DFT results

- K2PbZnCl6 in R-3: r²SCAN+rVV10 average electron effective mass 0.50 m₀
- Ca2BiS in R-3m: r²SCAN+rVV10 Ca–S nearest-neighbor distance 2.84 angstrom, Ca–Bi nearest-neighbor distance 3.24 angstrom
- SrLaAsSe in No. 160: r²SCAN+rVV10 electron effective mass m<sub>n</sub>* (density of states) 0.98 m₀, N<sub>c</sub> at room temperature 2.4e+19 per cm³, energy separation between the two lowest conduction bands 1.77 eV, hole effective mass m<sub>p</sub>* 0.86 m₀, valence band DOS mass 1.3 m₀, valence-band effective DOS at room temperature 3.8e+19 per cm³
- NiTiTeO₆ in P3̄1c, #163: r²SCAN+U Te–O nearest-neighbor distance 1.93 angstrom, Ti–O nearest-neighbor distance 1.97 angstrom, Ni–O nearest-neighbor distance 2.14 angstrom
- CaYAuZn in No. 99: r2SCAN (remark: metallic, and in good metals electrons carry most of the heat) K/G 1.88, longitudinal elastic wave velocity (v<sub>l</sub>) 3.71 km/s, speed of sound (transverse waves) 2.07 km/s, average sound velocity 2.30 km/s, Debye temp. 239 K, theoretical minimum κ<sub>L</sub> 0.53 W m-1 K-1
- Ni<sub>2</sub>InAl in No. 194: r2SCAN number of electrons in occupied 3p states per Al atom 2.2, occupied Al 3p band centre relative to E<sub>F</sub> -4.07 eV
- NaIrCl4 in C2/m, 193Ir Mössbauer spectrum: r²SCAN+rVV10 Ir Mössbauer isomer shift with respect to iridium metal -1.82 mm/s
- Pd<sub>6</sub>Zn<sub>2</sub>Bi in No. 12: r2SCAN average net Bader charge per Pd atom -0.25 e, average net Bader charge per Zn atom 0.50 e, average net Bader charge per Bi atom 0.54 e
- VRhPdAu in No. 99: r2SCAN normalized volume derivative of the magnetic moment, (V/M)(dM/dV) 2.12, bulk modulus 182 GPa
- C<sub>10</sub>H<sub>9</sub>O<sub>3</sub>N<sub>2</sub>Cl·H<sub>2</sub>O in No. 1: r²SCAN+rVV10 electron effective mass m<sub>n</sub>* (density of states) 3.4 m₀, N<sub>c</sub> at room temperature 1.6e+20 per cm³, energy separation between the two lowest conduction bands 1.07 eV, hole effective mass m<sub>p</sub>* 4.1 m₀, valence band DOS mass 7.7 m₀, valence-band effective DOS at room temperature 5.3e+20 per cm³
- PbInSeI in No. 160: HSE06 calculated smallest direct gap 0.99 eV, calculated electronic band gap E<sub>g</sub> with SOC included 0.44 eV, calculated E<sub>g</sub>^dir (with SOC) 0.58 eV
- Na3As in P63/mmc: r2SCAN pressure coefficient of the band gap dE_g/dP 109 meV/GPa, calculated change in band gap per unit volumetric strain -2.71 eV, calculated direct band gap deformation potential ∂E<sub>g</sub>,dir/∂ln V -2.71 eV, bulk modulus 24.8 GPa [observed: bulk modulus = 24.5 GPa (α)]
- LuMn<sub>2</sub>Ge<sub>2</sub> in No. 139: r2SCAN shortest Ge–Ge bond length 2.46 angstrom, Mn–Ge nearest-neighbor distance 2.49 angstrom, Lu–Ge nearest-neighbor distance 3.07 angstrom
- Y<sub>4</sub>SnN<sub>3</sub> in No. 194: r2SCAN E<sub>f</sub> -1.65 eV/atom
- Cs2MnAuSe4 in Amm2: r²SCAN+rVV10 atomic volume 40.9 Å^3/atom
- ZrTiZn<sub>4</sub> in No. 47: r2SCAN resistivity–mean free path product along the worst axis 38.8 ×10⁻¹⁶ Ω m²
- Sm<sub>2</sub>Cr<sub>2</sub>Fe<sub>15</sub> in No. 166: r2SCAN net magnetic moment excluding 4f moments 36.17 μB per formula unit, magnetization excluding 4f moments 1.59 T, percent spin polarization at the Fermi level excluding 4f moments -35
- Cs<sub>2</sub>BaInBi<sub>2</sub> in No. 26: r²SCAN+rVV10 number of electrons in occupied 5p states per Cs atom 5.9, occupied Cs 5p band centre relative to E<sub>F</sub> -10.84 eV, number of electrons in occupied 5p states per Ba atom 6.0, occupied Ba 5p band centre relative to E<sub>F</sub> -14.55 eV, number of electrons in occupied 5s states per In atom 1.5, occupied In 5s band centre relative to E<sub>F</sub> -5.22 eV
- K3Ag2Cl6 in I4/mmm: r²SCAN+rVV10 plasma frequency 2.19 eV, root mean square (RMS) electron velocity on the Fermi surface 6.55 ×10⁵ m/s, bulk resistivity × electron mean free path 66.9 ×10⁻¹⁶ Ω m², ħω_p,min 0.02 eV, highest plasma frequency ω<sub>p</sub> in any direction 2.68 eV, figure of merit ρλ along the optimal transport axis 44.6 ×10⁻¹⁶ Ω m²
- Y<sub>3</sub>PtSn<sub>2</sub> in No. 62: r2SCAN average net Bader charge per Y atom 1.62 e, average net Bader charge per Pt atom -1.92 e, average net Bader charge per Sn atom -1.48 e
- NaNbF<sub>6</sub> in No. 148: r2SCAN energy above the convex hull 0.0 meV per atom, cohesive energy 4.96 eV/atom, ρ<sub>calc</sub> 2.75 g/cc
- Ni3Sb2Te2 in Cm: r2SCAN atomic volume 19.8 Å^3/atom
- Cu<sub>7</sub>Zn<sub>4</sub>Ge in No. 2: r2SCAN Cu–Zn nearest-neighbor distance 2.53 angstrom, shortest Cu–Cu bond length 2.55 angstrom, Cu–Ge nearest-neighbor distance 2.56 angstrom
- CsTl<sub>2</sub>HgBr<sub>6</sub> in No. 8: r²SCAN+rVV10 electric field gradient V<sub>zz</sub> at Cs 3.24 ×10²¹ V/m², asymmetry parameter η of the Cs EFG tensor 0.72, Cs quadrupolar coupling magnitude 0.269 MHz, highest pure quadrupole resonance frequency of cesium 0.054 MHz, electric field gradient V<sub>zz</sub> at Tl -19.6 ×10²¹ V/m², asymmetry parameter η of the Tl EFG tensor 0.41